Simulation summary

orthorhombic Cs2Pd2PtSe4 (space group Fmmm, #69) / LDA (remark: doubtful: it includes the strain energy of another functional's geometry) / energy of mixing from Cs2Pt3Se4 and Cs2Pd3Se4 in the Fmmm structure -2.734 meV/atom